compound  symmetry  method  result
K2SmYO4  No. 10  DFT-r2SCAN  nearest-neighbour bond length d(Y–O) 2.31 Å; nearest-neighbour bond length d(Sm–O) 2.36 Å; nearest-neighbour bond length d(K–O) 2.78 Å
Li2CeSnCl8  No. 2  DFT-HSE06  theoretical Eg (direct) 1.39 eV; theoretical band gap in the presence of spin-orbit coupling 1.20 eV; theoretical Eg^dir (with SOC) 1.25 eV
RbBiSiTe4  No. 11  r2SCAN+rVV10  Bader volume averaged over Rb sites 30.5 Å³; Bader volume averaged over Bi sites 26.8 Å³; Bader volume averaged over Si sites 14.7 Å³; Bader volume averaged over Te sites 45.4 Å³
CaLa3Se4  No. 221  r2SCAN+rVV10  nearest-neighbour bond length d(Ca–Se) 3.02 Å; nearest-neighbour bond length d(La–Se) 3.02 Å
Sr3Au8In3  No. 12  DFT-r2SCAN  second-order elastic constant C46 3.9 GPa
Ta4Nb4Ru  No. 139  DFT-r2SCAN  electronic DOS at the Fermi energy 1.00 per eV per atom
C15H19NO2S  P-1  DFT-r2SCAN  r2SCAN band gap without spin-orbit coupling 1.60 eV
La3Sb5O12  I-43m  DFT-r2SCAN  average net Bader charge per La atom 2.21 e; average net Bader charge per Sb atom 1.89 e; average net Bader charge per O atom -1.34 e
TaIr5Ga4  No. 123  DFT-r2SCAN  Ta-5d N(EF) per eV per Ta atom 0.65; Ir-5d N(EF) per eV per Ir atom 0.24; Ga-4s N(EF) per eV per Ga atom 0.047; Ga-4p N(EF) per eV per Ga atom 0.074
Cs5NiAs2  No. 63  r2SCAN+rVV10  total magnetic moment per atom 0.00 μB per atom
Ba5Pt2Ag  No. 140  DFT-r2SCAN  electronic DOS at the Fermi energy 0.64 per eV per atom
SrPd3Sb  No. 74  DFT-r2SCAN  cell volume per atom 22.7 Å³/atom